According to rSCAN, In2Al2PSb3 (Pmm2) has a calculated widest gap near the Fermi level of 0.735 eV and a calculated gap between filled and empty levels of 0.735 eV.
According to DFT (LDA), SnF4 (I4/mmm) (with +0.8% equibiaxial strain applied parallel to (001)) has a calculated widest gap near the Fermi level of 2.882 eV and a calculated gap between filled and empty levels of 2.882 eV.
At the HSEsol level, As substituting for C (site 3 of 10) in TiSiC2 (Cm) (1 in 20) (remark: doubtful) shows a calculated widest gap near the Fermi level of 0.628 eV.
When undoped GaN (wurtzite, P63mc) is measured, the band gap is 3.45 eV (298 K). According to DFT-PBE, a neutral Li interstitial defect in GaN (R-3m) (supercell of 28 atoms) has a calculated widest gap near the Fermi level of 0.672 eV and a calculated gap between filled and empty levels of 0.000 eV.